First-principles data

r²SCAN gives SnCdZn5O7 (R3m) (remark: doubtful: it includes the strain energy of another functional's geometry) a formation energy per atom of -1.43 eV per atom.